Calculations on the reaction Ni(iPr-amd)* + H* → Ni* + HiPr-amd* on Ni/Si-terminated NiSi(111) (HiPr-amd: N,N'-diisopropylacetamidine, iPr-amd: N,N'-diisopropylacetamidinate) with r²SCAN+rVV10//rev-vdW-DF2 (remark: the same calculation in rev-vdW-DF2 missed its lab check; no saddle was found on the path) yield an E_max(proposed path) − ΣE(separately adsorbed reactants) of 2.07 eV.

With HSE06, we obtain for C on O's site next to C on O's site in monoclinic HfO2 (P21/c) (charge -1, spin 1/2, on the O site with 4 Hf at a mean 2.20 Å and the O site with 3 Hf at a mean 2.08 Å, about C1 symmetry, nucleus: C with 1 C at 1.47 Å and 3 Hf at 2.14 to 2.23 Å, part of the defect and with the most spin) a principal ¹³C hyperfine coupling constant of smallest magnitude of -7.58 MHz, an A(¹³C) principal value (second largest in magnitude) of -8.51 MHz, an A(¹³C) principal value (largest in magnitude) of 91.5 MHz and a core-polarization contribution to the ¹³C isotropic hyperfine coupling constant of -37.9 MHz.